First-principles data

According to GGA-PBEsol, Ba2YCu3O7 (Pmmm) (wavelength: 633, thickness: 10) has a plasma energy (minimum over polarisation directions) of 0.86 eV, a ratio of the second-largest to the largest principal plasma energy of 0.76, a R(633 nm) of 25 %, a −ε1/ε2 at 633 nm of 0.00, a L* colour parameter of 55 and a CIELAB a* of 3. According to r²SCAN, hexagonal ZrTiSn (P63/mmc) has an enthalpy of formation of -0.48 eV atom⁻¹. At the GGA-PBEsol level, tetragonal Th2Ru (I4/mcm) shows an enthalpy of formation of -0.30 eV atom⁻¹. At the r²SCAN level, orthorhombic YPd3Si2 (Imma) shows a calculated E_gap of 0.00 eV. At the r²SCAN level, tetragonal Na2Tl2OBr2 (I4/mmm) shows an electronic dielectric constant of 4.16. According to r2SCAN, of the electrons alone, rhombohedral LiPaN2 (R-3m) has an optical refractive index of 2.860 and a double refraction of 0.465. At the r2SCAN, static, by perturbation theory level, triclinic LiHB2O4 (P1) shows a powder-averaged static SHG coefficient of 0.89 pm/V and a largest static nonlinear optical coefficient d for parallel polarisations of 1.30 pm/V. According to r2SCAN, of the electrons alone, at long wavelengths, rhombohedral AcBO3 (R3m) has a double refraction of 0.109 and an optical refractive index of 1.878. According to r²SCAN, elpasolite Cs2LiYCl6 has a net magnetization of 0.00 Bohr magnetons per atom. At the r2SCAN+rVV10 level, K2NbOBr4 (P4mm) shows a volumetric mass density of 3.64 g cm⁻³, a signed distance to the hull of all other phases (positive above) of 9 meV per atom and a cohesive energy Ec of 4.04 eV atom⁻¹. According to HSE, cubic RbCdBO3 (P213) has an enthalpy of formation of -1.92 eV atom⁻¹. At the r²SCAN level, monoclinic Li2TiS3 (C2/c) (remark: without LO-TO splitting) shows a highest optical phonon frequency at Γ of 392 1/cm.